Si(100)-(2×1):H surface (one H per dimer atom) after substitution of I for H at 6.8 sites/nm², recoil ejection of I from the surface, 3.732 eV I recoil perpendicular to and away from the surface, outermost site, 1 I–Si surface bond, cell area 1.18 nm², 0 K, one run by r²SCAN molecular dynamics → mag. moment on the I (atomic spheres, 23.62 fs) 0.00 μ_B, mag. moment on the I (atomic spheres, 47.47 fs) 0.00 μ_B, mag. moment on the I (atomic spheres, 79.26 fs) 0.00 μ_B, mag. moment on the I (atomic spheres, 122.98 fs) 0.37 μ_B, mag. moment on the I (atomic spheres, 174.65 fs) 0.41 μ_B
(101) surface of α-cristobalite SiO₂ with 4.9 Q³ silanols/nm², band of the Si-O stretch of OH bonded to Si and Zn (one mode per cell) at the reacting site before the step Zn-O-H* + HfCl4 → Zn-O-HfCl3* + HCl (earlier: ZnMe2 binds at O-H and loses Me as CH4, then H2O replaces the grafted group's Me with OH, releasing CH4), computational cell 1.6 nm² in area by PBEsol (remark: not checked against measurements; rough, from few k-points) → sum of the two in-plane components of the infrared intensity per cell 170 km/mol
a-In–Ga–Zn–O with cation ratio In:Ga:Zn = 1:3:6, O atom (bonded to 1 In, 2 Ga and 1 Zn at 1.84 to 2.40 Å), defect-free, melt-quenched sample 8 by HSE06 on r²SCAN geometries (remark: such values missed their lab check; a learned potential made the glass; the sign means little, as η is near 1) → ¹⁷O quadrupole coupling C_Q (eQV_zz/h) -4.22 MHz
unsupported (001) nanosheet comprising 6 cationic layers of m-Hf₀.₅Zr₀.₅O₂ (P21/c), Hf and Zr on alternating planes, 2×1 lateral cell, bare faces, 1 Sr_Hf + 1 V_O in each 53 Å² cell, dopants in the outermost cation plane of the face that had the lower vacuum level prior to doping by LDA on r²SCAN+rVV10 geometries (remark: not checked against measurements; includes a lasting rearrangement of the host) → doping reaction energy (reactant: rock-salt SrO, by-product: monoclinic HfO₂) -1.671 eV per Sr, doping-induced change in the vacuum-level step (face with the higher undoped vacuum level minus face with the lower) 1.25 eV
MgO, vacancy-Ga pair (V_Mg–Ga_Mg), charge 0, spin 1/2, about Cs symmetry, nucleus: O with 6 Mg at 2.08 to 2.14 Å, 2.94 Å from the atom with the most spin, mean of 2 alike by DD-PBE0 on HSE06 geometries (remark: HSE06, which gave the structure, may spread the hole too far) → Fermi contact hyperfine coupling a_iso of ¹⁷O -2.55 MHz, electron–nuclear dipolar coupling constant T for ¹⁷O (A∥ = A_iso + 2T) -4.15 MHz, CQ(¹⁷O) -0.64 MHz, spin density integrated over the atom's Voronoi cell 0.022 electrons
wurtzite AlN (space group P63mc), C on N's site next to Zn on Al's site, charge 0, atom: Al with 3 N at 1.87 to 1.92 Å and 1 C at 1.94 Å, 1.9 Å from the defect by r2SCAN (remark: the ground state's spin is unsure) → ground-state q_Bader(Al) 2.39 e, change in Al Bader charge relative to the perfect crystal -0.02 e
amorphous In-Ga-Zn oxide (In:Ga:Zn = 5:1:3), Ga atom (bonded to 4 O; 3.20 Å from the defect) at interstitial H (charge +1; as a hydroxyl; nearest metals Ga at 2.3 Å, In at 2.5 Å, Ga at 2.8 Å, In at 2.9 Å and Zn at 3.0 Å) by r2SCAN (remark: such values missed their lab check; a learned potential made the glass; includes a lasting rearrangement of the glass) → C_Q(⁷¹Ga) 20.7 MHz, quadrupole asymmetry parameter η 0.36
amorphous In-Ga-Zn oxide (In:Ga:Zn = 3:2:1), O atom (neighbours Zn at 1.97 Å (which has 4 O), Ga at 2.03 Å (5 O), In at 2.06 Å (4 O), In at 2.30 Å (6 O); 2.88 Å from the defect) at an O vacancy with one H 2.3 Å away (charge -1; as H on metal; the missing O was bonded to 2 In and 2 Ga; the metals nearest to the vacant site are In at 1.8 Å, Ga at 2.2 Å, In at 2.4 Å, Ga at 2.4 Å and In at 2.8 Å) by r2SCAN (remark: not checked against measurements; a learned potential made the glass; metals trap two of the electrons, and in HSE06 such forms are almost never as stable as charge +1; without the cell's charged background, about 0.2 eV higher per unit of positive charge; with the core hole its sign may differ) → ΔEB(O 1s, initial state) with respect to the pristine-film O average 0.79 eV, O 1s binding energy shift in the initial-state approximation, relative to the same atom without the defect 0.61 eV
reaction TiCpCl* → Ti(Cp)* + Cl* on Si/Ti-terminated C54-TiSi2(131) (axes a < b < c) by r²SCAN+rVV10//rev-vdW-DF2 (remark: this method puts whole depositions too far uphill) → energy change of the surface reaction, each species adsorbed on its own 0.77 eV
Si₂N₂O/Si(001) interface, Si atom (bonded to 2 O at 1.62 to 1.66 Å, 1 N at 1.73 Å and 1 Si at 2.59 Å; 1.3 Å from the defect's centre; 3.3 Å into the amorphous Si2N2O from the interface) at an O vacancy (charge 0; 2.8 Å into the amorphous Si2N2O from the interface) in a stack by r²SCAN ΔSCF on HSE06 geometries (remark: atoms' shifts narrowly missed their lab check; one small model of the interface; the frozen core made Si's shifts 12% too large in test molecules; includes this model's interface dipole) → Si 2p binding energy minus its mean over interior atoms of the silicon without the defect 2.52 eV
a-In–Ga–Zn–O with cation ratio In:Ga:Zn = 1:1:4, Ga atom (bonded to 4 O; 3.60 Å from the defect) at an O vacancy (charge 0; the missing O was bonded to 2 In and 2 Zn; nearest metals In at 1.5 Å, Zn at 1.8 Å, Zn at 2.2 Å, Ga at 3.0 Å and In at 3.1 Å) by LAK on r²SCAN geometries (remark: such values missed their lab check; a learned potential made the glass) → C_Q(⁷¹Ga) -26.0 MHz
lone Au adatom at a square-microfaceted A step on Hf(0001) by RPBE (remark: the same calculation in r2SCAN+rVV10 missed its lab check on barriers; the slab's magnetism may be an artefact) → energy barrier for adatom hops across the upper terrace 0.240 eV, activation energy for adatom hopping along the foot of the step 0.386 eV, Ea for step descent by hopping (initial state at the upper step edge) 0.358 eV, ESB for a descending hop (descent transition state relative to terrace transition state) 0.298 eV, step-descent barrier by exchange, from the upper step edge 1.019 eV, EES (exchange), descent saddle relative to terrace saddle 0.959 eV